DFT results

1. one adsorbed Rh atom at an A-type step (square, {100}-like step face) on Rh(111): transition-state theory on RPBE with PBEsol's prefactor (remark: the same calculation in r2SCAN+rVV10 missed its lab check on barriers; only a scale, as the barrier is under 3 kT) per-path rate constant for adatom hopping on the terrace at 400 °C 1.7e+11 s⁻¹
2. single Cu adatom at an A-type step on Cu(111) with Ag in every other edge site: transition-state theory on RPBE with r²SCAN+rVV10's prefactor (remark: the same calculation in r2SCAN+rVV10 missed its lab check on barriers; the added element's arrangement is assumed; only a scale, as the barrier is under 3 kT) per-path rate constant for adatom hopping on the terrace at 25 °C 2.1e+11 s⁻¹, per-path rate constant for adatom hopping on the terrace at 100 °C 3.3e+11 s⁻¹, per-path rate constant for adatom hopping on the terrace at 250 °C 5.5e+11 s⁻¹, per-path rate constant for adatom hopping on the terrace at 400 °C 7.3e+11 s⁻¹
3. Rh/Ru(0001) (single adatom, B step, triangular microfacet): transition-state theory on PBEsol (remark: the same calculation in r2SCAN+rVV10 missed its lab check on barriers) per-path rate constant for adatom hopping on the terrace at 25 °C 22000 s⁻¹, per-path rate constant for adatom hopping on the terrace at 100 °C 970000 s⁻¹, per-path rate constant for adatom hopping on the terrace at 250 °C 7.3e+07 s⁻¹, per-path rate constant for adatom hopping on the terrace at 400 °C 8.1e+08 s⁻¹